Computed values

formula; case; method; remark; H–Cl separation at the saddle point for the bond that forms [Å]; Mo–Ge separation at the saddle point for the bond that forms [Å]; d_TS(Ge–H) of the bond cleaved in the reaction [Å]; lower bound on the imaginary frequency along the reaction coordinate at the transition state [cm^-1]
Si0.5Ge0.5(100) carrying OH on the Si and H on the Ge of each dimer, alternately on either side of the row; reaction Ge-H* + MoO2Cl2 → Ge-MoO2Cl* + HCl, 1.22 nm² cell; r2SCAN+rVV10; one random arrangement of the alloy; 1.49; 2.86; 1.99; 212